Calculated properties

MgPt4Pd4 intermetallic (I4/mmm), (100) surface, 8.3 Å film by r²SCAN -> density of electronic states g(E) within roughly 0.2 eV on either side of the Fermi level 1.448 states/eV per atom
Sc5AsSe4 (Immm), (100) surface, 7.6 Å film by rev-vdW-DF2 -> density of electronic states g(E) within roughly 0.2 eV on either side of the Fermi level 0.649 states/eV per atom
Au2Bi3 intermetallic (P6_3/mmc), (0001) surface, 13.3 Å film by rMGGAC (remark: doubtful) -> density of electronic states g(E) within roughly 0.2 eV on either side of the Fermi level 0.613 states/eV per atom
calcium rhodium nitride (CaRhN) (P4/mmm) by GGA-PBEsol -> density of electronic states g(E) within roughly 0.2 eV on either side of the Fermi level 0.443 states/eV per atom, ⟨v_F⟩ 6.277 10⁵ m/s, Voigt–Reuss–Hill shear modulus 52.37 GPa, Young's modulus (Voigt–Reuss–Hill average) 136.5 GPa, C11 106.0 GPa, C12 82.17 GPa
cobalt palladium phosphide (CoPdP) (P4/nmm), (100) surface, 5.3 Å film by r²SCAN+rVV10 -> density of electronic states g(E) within roughly 0.2 eV on either side of the Fermi level 0.523 states/eV per atom
Ge2Si2C (Cm), (010) surface, 5.4 Å film by r²SCAN+rVV10 -> density of electronic states g(E) within roughly 0.2 eV on either side of the Fermi level 0.396 states/eV per atom
RhIn2 (P-62m), (10-10) surface, 19.2 Å film by HISS -> density of electronic states g(E) within roughly 0.2 eV on either side of the Fermi level 0.326 states/eV per atom
manganese mononitride (I4/m), (110) surface, 10.5 Å film by r²SCAN -> density of electronic states g(E) within roughly 0.2 eV on either side of the Fermi level 0.712 states/eV per atom